fluorinated w-ZnO(10-10), 11.9 F nm⁻², surface O atom (bonded to Zn, and to Mo of the adsorbate; 0.9 Å above the adsorbate-free surface's top heavy atom) beside intact adsorbed MoF6, surface coverage 0.75 nm⁻² by r2SCAN on r2SCAN+rVV10 geometries (remark: the surface is metastable, as it has a lower form; partly dissociated, with a bond stretched by over 18%; at best metastable, as a reacted form is lower; a bond of the surface opens) -> O Bader charge (ground state) -0.79 e
amorphous HfO2 with 6.7 OH per nm², surface O atom (bonded to Hf, and to Al of the adsorbate; 0.1 Å below the adsorbate-free surface's top heavy atom) beside the adsorbed product of the step O-H* + AlMe2(OiPr) → O-AlMe(OiPr)* + CH4, coverage 0.84 per nm² by r2SCAN on r2SCAN+rVV10 geometries (remark: one small patch, and a learned potential made the glass; the product may have lower forms) -> O Bader charge (ground state) -1.42 e, q_Bader(O) with the core hole (hole charge included) -0.81 e
cubic yttria, germanium-on-yttrium substitution adjacent to a germanium-on-yttrium substitution, charge 0, on the Y site with 6 O at 2.25 to 2.33 Å and the Y site with 6 O at 2.28 Å, atom: O with 1 Ge at 1.77 Å and 2 Y at 2.38 to 2.47 Å, 1.8 Å from the defect by r2SCAN meta-GGA -> net Bader charge on O in the ground state -1.36 e, shift in the QTAIM atomic charge of O from its value in the defect-free crystal 0.11 e
hydroxylated α-Al2O3(0001) termination with 15.3 μ-OH/nm², O atom (in C4H10AlO4; bonded to O and Al) of the adsorbed product of the step O-AlMe(OiPr)* + O3 → O-Al(OiPr)(OOOMe)* (earlier: AlMe2(OiPr) monomer binds at O-H and loses Me as CH4), surface coverage 0.73 nm⁻² by r2SCAN on r2SCAN+rVV10 geometries (remark: the product may have lower forms) -> O Bader charge (ground state) -0.73 e, q_Bader(O) with the core hole (hole charge included) -0.38 e, increase in the adsorbate's Bader electron population with the core hole (an overestimate of the charge transfer) 0.11
hexagonal lanthana, silicon-on-lanthanum substitution adjacent to a fluorine-on-oxygen substitution, q = 0, 4-fold coordinated O site, host O–La bond lengths 2.37–2.45 Å by r2SCAN meta-GGA -> mean QTAIM charge q(O) of 2 atoms 2.3 Å from the centre of the defect -1.55 e, mean QTAIM charge q(O) of 2 atoms 3.0 Å from the centre of the defect -1.40 e, O Bader charge (one atom, 3.3 Å from the defect center) -1.35 e, mean QTAIM charge q(La) of 2 atoms 3.4 Å from the centre of the defect 2.12 e, O Bader charge (one atom, 3.5 Å from the defect center) -1.55 e, La Bader charge (one atom, 3.5 Å from the defect center) 2.10 e